Calculated properties

We ran rev-vdW-DF2 on solid W(C3H6N2)(CO)5 (C3H6N2 has SMILES [C-]1=[NH+]CCN1) (molecular crystal, space group P-1, 2 formula units per primitive cell) (remark: this method missed its lab check on differences between like compounds; this functional's sublimation energies depend on the pseudopotentials) and found that its energy of sublimation in the static-lattice approximation is 120.6 kJ/mol, its Δ_subH at 298 K is 114.6 kJ/mol, its ΔE (crystal → unrelaxed gas-phase molecules) is 126.6 kJ/mol and its molecular relaxation energy (gas-phase minimum minus isolated molecule at its crystal geometry) is -6.0 kJ/mol.

We ran r²SCAN-D4//rev-vdW-DF2 on the sublimation 1/2 Zn2(C10H24N3O)2(Me)2(s) → ZnC11H27N3O(g) (C10H24N3O has SMILES CN(C)CC([O-])(CN(C)C)CN(C)C) (molecular crystal, SG P21/c, 2 f.u./primitive cell) (remark: the same calculation in rev-vdW-DF2 missed its lab check on differences between like compounds) and found that its energy of sublimation in the static-lattice approximation is 153.2 kJ/mol and its Δ_subH at 298 K is 147.8 kJ/mol.

We ran r²SCAN-D4//rev-vdW-DF2 on solid Ti(C15H28N3)(NMe2)3 (C15H28N3 has SMILES CN(C)C(=NC1CCCCC1)[N-]C1CCCCC1) (molecular crystal, SG P21/c, 4 f.u./primitive cell) (remark: the same calculation in rev-vdW-DF2 missed its lab check on differences between like compounds) and found that its energy of sublimation in the static-lattice approximation is 124.9 kJ/mol, its Δ_subH at 298 K is 121.3 kJ/mol and its D4 London dispersion contribution to the sublimation energy (no vibrations) is 90.7 kJ/mol.

When the sublimation 1/2 Ti2(C6H15NSi)2(NMe2)4(s) → TiC10H27N3Si(g) (C6H15NSi has SMILES CC(C)(C)[Si](C)(C)[N-2]) (molecular crystal, SG P21/c, 2 f.u./primitive cell) is calculated with r²SCAN-D4//rev-vdW-DF2 (remark: the same calculation in rev-vdW-DF2 missed its lab check on differences between like compounds), the energy of sublimation in the static-lattice approximation is 291.1 kJ/mol and the Δ_subH at 298 K is 287.1 kJ/mol.